First-principles data

crystal & symmetry & method & vibrational Helmholtz energy A$_{vib}$ at 50 K [meV atom⁻¹] & vibrational Helmholtz energy A$_{vib}$ at 100 K [meV atom⁻¹] & vibrational Helmholtz energy A$_{vib}$ at 200 K [meV atom⁻¹] & vibrational Helmholtz energy A$_{vib}$ at 298 K [meV atom⁻¹] & vibrational Helmholtz energy A$_{vib}$ at 600 K [meV atom⁻¹] & vibrational Helmholtz energy A$_{vib}$ at 1000 K [meV atom⁻¹] \\
\hline
Mg$_{2}$Cu$_{3}$SbO$_{6}$ & R$\bar{3}$c, rhombohedral & r²SCAN & 67 & 65 & 55 & 38 & -50 & -222 \\
Ca3Al2N4 & C2/c & r²SCAN & 71 & 70 & 63 & 48 & -30 & -189 \\